According to r²SCAN, the AgBi2O3F (010) surface in P2_1/m, No. 11 (5.3 Å thick film) has an ionisation energy of 5.3 eV.
According to HSE, the Rb4NiO4 (010) surface in C2/m, No. 12 (6.3 Å thick film) (remark: doubtful: this k-mesh is coarse for a metal) has an ionisation energy of 2.1 eV.
According to HSE, the Fr4HfTe4 (110) surface in I-42m, No. 121 (16.4 Å thick film) has an ionisation energy of 4.3 eV.
At the r²SCAN level, the CaYAgS3 (100) surface in P2_1/m, No. 11 (21.9 Å thick film) shows an ionisation energy of 5.6 eV.
At the LDA level, the SrV3O8 (110) surface in C2/m, No. 12 (4.7 Å thick film) shows an ionisation energy of 5.7 eV.
According to HSE, a slab model of the (001) surface of CaCrO3 (ca. 8 Å thick, outermost oxygen exchanged for sulfur) has an ionisation energy of 6.1 eV.
At the HSEsol level, Se substituting for Te in a sheet of ZrTeHI (1 in 9) (remark: doubtful) shows an ionisation energy of 4.9 eV.
According to GGA-PBEsol, the AuAlS2 (010) surface in P2/c, No. 13 (3.5 Å thick film) has an ionisation energy of 5.3 eV.